DFT results

DFT-HSE06 predicts that Ho7PtI12 (R-3) (remark: 4f moments left out) has a magnitude of the largest Ho magnetic moment within atomic spheres of 0.27 μB.